Task: estimate the r2SCAN+rVV10 result for lithium boron nitride (I4/mmm).
Answer: static dielectric constant 13.3

Q: What does r2SCAN+rVV10 give for titanium dioxide (Pmmn)?
A: The static dielectric constant is 29.6.
Experimentally, TiO2 (phase not stated) has a static permittivity of 85 (ceramic, 298 K).

Q: What does r2SCAN+rVV10 give for KBi(IO3)4 (P21212)?
A: The static dielectric constant is 15.7.

Task: estimate the r2SCAN+rVV10 result for AlNaSeS (Pna2_1).
Answer: static dielectric constant 6.7

Q: What does r2SCAN+rVV10 give for Tl2BaSnTe4 (I-42m)?
A: The static dielectric constant is 21.5.

Task: estimate the r2SCAN+rVV10 result for AcTlTe2 (I4_1/amd).
Answer: static dielectric constant 18.1

Q: What does r2SCAN+rVV10 give for GaTeCl (Pnnm)?
A: The static dielectric constant is 8.8.

Task: estimate the r2SCAN+rVV10 result for stannous sulfate (Pnma).
Answer: static dielectric constant 15.0

Task: estimate the r²SCAN result for SnSrLi2S4 (I-42m).
Answer: static dielectric constant 9.9

Task: estimate the r2SCAN+D4 result for diphosphorus trisulfide (C2).
Answer: static dielectric constant 7.1

Task: estimate the r2SCAN+rVV10 result for sodium hydroxide (P2_1/c).
Answer: static dielectric constant 6.8

Q: What does r²SCAN give for cesium tellurite (P321)?
A: The static dielectric constant is 8.5.